crystal  system  theory  remark  log10 of the W(110)/SiO2 uptake rate ratio at 150 °C  log10 of the W(110)/SiO2 uptake rate ratio at 250 °C
clean W(110) vs. amorphous SiO2 with 4.1 OH/nm²  initial uptake of HfCl4 after the inhibitor (dimethylamino)trimethylsilane (100 Pa; a full layer wherever it stays), under 10 Pa of precursor  transition-state theory on optB88-vdW//r²SCAN+rVV10 (no better than guessing on published processes)  r2SCAN+rVV10 missed its lab check on sticking probabilities; first steps on ideal surfaces, not a film's selectivity; one patch of a glass that a learned potential made; the slab has a lower form; this approach missed its lab check on selectivity; uptake on SiO2 may be too high; uptake on W(110) is rough  7.0  5.7